First-principles data

When Ga1 In1 O5 Zn2 (P6₃/mmc) is calculated with AMSET without the carriers' screening of phonons (r2SCAN's bands fitted to HSE06's, with spin-orbit coupling), the AMSET electron drift mobility at T = 600 K is 42 cm2/V·s, the AMSET power factor at 600 K and optimal electron doping is 2.5 μW/(cm K²), the S (AMSET, n_e = 10¹⁹ cm⁻³, T = 600 K) is -196 uV/K, the peak n-type ZT at 600 K with an assumed lattice thermal conductivity is 0.12, the μ_e (AMSET, 600 K, second-best axis) is 42 cm2/V·s and the inverse electron lifetime due to polar phonons in the impurity-free crystal at 600 K is 152.8 per ps. We ran HSE06 on Ag1 Cd3 In1 S5 (P1) and found that its calculated band gap is 1.82 eV. We ran HSE06 on Sr2ScSbO6 (P21/c) (temperature: 300) and found that its BTE-calculated κ_latt in the direction of easiest heat flow at 300 K (DFT-HSE06) is 3.81 W/m·K, its directionally averaged lattice thermal conductivity κ_L of the isotopically pure crystal at 300 K from the HSE06 phonon BTE is 3.64 W/m·K, its four-phonon scattering fraction for heat-carrying phonons at 300 K (BTE, HSE06) is 12.4 %, its phonon mean-free-path at a normalised accumulated thermal conductivity of 0.5 at 300 K (Peierls–Boltzmann equation, HSE06) is 24.2 nm, its κ_lat (a axis, 300 K, HSE06 BTE) is 3.55 W/m·K and its BTE-calculated LTC along the b axis at 300 K using HSE06 is 3.81 W/m·K. When a (510)-oriented surface of Ba5 Ce4 O15 Zr1 (C2/m) is calculated with r2SCAN, the specific surface energy is 0.90 J/m². When the (310) surface of Zr2Ir (I4/mcm) is calculated with r2SCAN, the WF is 3.58 eV. We ran Boltzmann equation in r2SCAN on Ca1 O4 Zn3 (Cm) and found that its off-diagonal fraction κ_OD/κ_L at 300 K (BTE, r2SCAN) is 2.23 %, its max/min LTC anisotropy at 300 K (DFT-r2SCAN + BTE) is 1.70, its κ_lat along the lowest-conductivity axis (T = 300 K, r²SCAN) is 7.50 W/m·K, its average phonon linewidth-to-frequency ratio at 300 K from the Boltzmann transport equation with r2SCAN is 1.71 % and its average κ_L at 300 K (BTE, r2SCAN) is 9.98 W/m·K. When Ho1 Pr1 Te2 (R3m) is calculated with Meep, on r2SCAN, the wire-grid extinction ratio (ER) at λ = 365 nm is 15.7 dB and the transmittance of the wire-grid polariser at a wavelength of 365 nm is 73 %. We ran r2SCAN on Rh2O3(II)-type alumina and found that its calculated Kane energy parameter of the lowest vertical band-to-band transition is 4.31 eV.